Computed values

When a freestanding (001)-oriented monoclinic ZrO2 (P21/c) thin film with a thickness of 6 cation layers (La,F co-doped 2×1 cell, 1 La on Zr and 1 F on O per 54 Å² cell, bare, dopants in the second cation layer) is calculated with LDA on r²SCAN+rVV10 geometries (remark: not checked against measurements), the La solution energy with hexagonal La2O3 and HF as sources and monoclinic ZrO2 and H2O as sinks is -1.311 eV per La and the doping-induced shift of the dopant-side vacuum level relative to the far-side vacuum level is 0.32 eV.

When a slab model of the orthorhombic Pca21 Hf0.5Zr0.5O2 (111) surface (free-standing, 6 cation layers) (polar axis c, Hf and Zr in alternate planes, with 1 × (OH⁻ added on the positive face and H⁺ added on the negative face), doped with 1 La for Hf and 1 interstitial H per 45 Å² cell, dopants in the outermost cation layer at the polarization's positive face) is calculated with one-shot HSE06 on r²SCAN+rVV10 orbitals and geometries (remark: not checked against measurements), the solution energy relative to hexagonal La2O3, H2O and monoclinic HfO2 is -2.179 eV per La.